First-principles data

When the strontium zinc antimonide SrZnSb2 (P4/nmm) is calculated with r2SCAN+rVV10, with independent particles, the optical constant k of the film at 365 nm is 2.70 and the real part of the film's complex refractive index at 365 nm is 2.99.

When the (01-15) surface of Na3HgBi (R3m) is calculated with r2SCAN+rVV10, the surface energy is 0.4 J/m².

When Sc6Ni2In (Immm) is calculated with DFT-r2SCAN, the compression modulus is 77 GPa.

We ran DFT-r2SCAN on Ba2YCu2CoO7 (Ima2) and found that its site magnetic moment (max.) is 2.65 Bohr magnetons, its saturation magnetization is 0.01 T, its magnitude of the spin polarization at the Fermi level is 56 % and its E(lowest non-FM order) − E(FM) is -56 meV per magnetic atom.